DFT results

## ordered Si0.25Ge0.75O2 (Cc)
hybrid DFT (HSE06) results
remark: doubtful: it includes the strain energy of another functional's geometry
energy of mixing ΔE_mix (reference states: SiO2 and GeO2, both in space group C2/c): 5.200 meV atom⁻¹